Q: What does r2SCAN on r2SCAN+rVV10 geometries give for a C atom (bonded to H and 2 C; one of 4 alike) of intact adsorbed RuCp2 on bare TiSi2 (001) substrate (C54 phase) (coverage 0.64 per nm²) (remark: the thin slab distorts; the surface is metastable, as it has a lower form; partly dissociated, with a bond stretched by over 18%)?
A: The Bader charge of C (ground state) is -0.09 e and the range of the initial-state C 1s shifts over the like atoms (highest less lowest) is 0.07 eV.